Computed values

[PBE0-D3(BJ)//ωB97X-D3(BJ)] gas-phase dissociative electron attachment e⁻ + AlH3(NHMe2) → AlH2(NHMe2) + H⁻ (remark: not checked against measurements): minimum energy thermochemically required for the reaction at 0 K = 2.95 eV
[B2GP-PLYP-D3(BJ)//ωB97X-D3(BJ)] gas-phase dissociative ionization e⁻ + SnCpCl3 → SnCpCl2⁺ + Cl + 2 e⁻ (remark: not checked against measurements): minimum energy thermochemically required for the reaction at 0 K = 10.91 eV
[r²SCAN-D4//ωB97X-D3(BJ)] the gas-phase ion-pair formation e⁻ + AlMe2(OEt) → AlMe2⁺ + OEt⁻ + e⁻ (remark: not checked against measurements): minimum energy thermochemically required for the reaction at 0 K = 9.45 eV
[B2GP-PLYP-D3(BJ)//ωB97X-D3(BJ)] the gas-phase ion-pair formation e⁻ + RuCl(CO)4 → Ru(CO)4⁺ + Cl⁻ + e⁻ (remark: not checked against measurements): minimum energy thermochemically required for the reaction at 0 K = 6.88 eV
[r²SCAN-D4//ωB97X-D3(BJ)] gas-phase ion-pair formation e⁻ + YH(vinyl)2 → YH(vinyl)⁺ + C2H3⁻ + e⁻ (remark: not checked against measurements): minimum energy thermochemically required for the reaction at 0 K = 8.54 eV
[B2GP-PLYP-D3(BJ)//ωB97X-D3(BJ)] gas-phase ion-pair formation e⁻ + Li(dmae) → Li⁺ + dmae⁻ + e⁻, dmae: 2-dimethylaminoethoxo (remark: not checked against measurements): minimum energy thermochemically required for the reaction at 0 K = 7.97 eV
[B2GP-PLYP-D3(BJ)//ωB97X-D3(BJ)] the gas-phase dissociative electron attachment e⁻ + GeHFCl → GeHF⁻ + Cl (remark: not checked against measurements): minimum energy thermochemically required for the reaction at 0 K = 1.66 eV
[r²SCAN-D4//ωB97X-D3(BJ)] gas-phase dissociative ionization e⁻ + ZrCl4(NMe3) → ZrCl3(NMe3) + Cl⁺ + 2 e⁻ (remark: not checked against measurements): minimum energy thermochemically required for the reaction at 0 K = 17.76 eV
[ωB97M-V//ωB97X-D3(BJ)] the gas-phase dissociative ionization e⁻ + MgCl(SMe) → Mg(SMe) + Cl⁺ + 2 e⁻ (remark: not checked against measurements): minimum energy thermochemically required for the reaction at 0 K = 17.82 eV
[PBE0-D3(BJ)//ωB97X-D3(BJ)] the gas-phase ion-pair formation e⁻ + GaCpCl2 → GaCl2⁻ + Cp⁺ + e⁻ (remark: not checked against measurements): minimum energy thermochemically required for the reaction at 0 K = 7.84 eV
[B2GP-PLYP-D3(BJ)//ωB97X-D3(BJ)] gas-phase ion-pair formation e⁻ + Fe(C2Me2)(CO)3 → Fe(C2Me2)(CO)2⁻ + CO⁺ + e⁻, C2Me2: 2-butyne (remark: not checked against measurements; the double hybrid and the other functionals disagree): minimum energy thermochemically required for the reaction at 0 K = 15.37 eV
[B2GP-PLYP-D3(BJ)//ωB97X-D3(BJ)] the gas-phase dissociative ionization e⁻ + Mo(NtBu)(NH2) → Mo(NH2)⁺ + NtBu + 2 e⁻ (remark: not checked against measurements): minimum energy thermochemically required for the reaction at 0 K = 11.74 eV
[PBE0-D3(BJ)//ωB97X-D3(BJ)] SnF⁺ formation from gas-phase SnHF (e⁻ + SnHF → SnF⁺ + H + 2e⁻) (remark: not checked against measurements): minimum energy thermochemically required for the reaction at 0 K = 9.74 eV
[PBE0-D3(BJ)//ωB97X-D3(BJ)] the gas-phase dissociative electron attachment e⁻ + SeCl(NCO) → SeCl + NCO⁻ (remark: not checked against measurements): minimum energy thermochemically required for the reaction at 0 K = -0.91 eV
[r²SCAN-D4//ωB97X-D3(BJ)] the gas-phase dissociative ionization e⁻ + SnMe2(NH2)2 → SnMe2(NH2) + NH2⁺ + 2 e⁻ (remark: not checked against measurements): minimum energy thermochemically required for the reaction at 0 K = 14.02 eV
[r²SCAN-D4//ωB97X-D3(BJ)] gas-phase dissociative electron attachment e⁻ + Ni(allyl)2 → Ni(allyl)⁻ + allyl (remark: not checked against measurements): minimum energy thermochemically required for the reaction at 0 K = 2.85 eV